1. P hopping along Si⁰-Si³⁺-O at a Si(001)/SiO2 interface, model A (entry 5: Si-Si 2.33 Å, Si-O-Si 131°): r²SCAN (VASP, relaxed, force limit: 0.015, mesh: 3) energy change in the hop 2.71 eV
2. single Pb migration step along the Si⁰–Ge–O linkage (substitutional Ge at the Si³⁺ position) at the interface of SiO₂ with (001) silicon, under an applied strain of +2.5% (structural model A, entry 2, 2.33 Å Si–Si bond, 124° Si–O–Si angle): HSE06 energy change in the hop -1.16 eV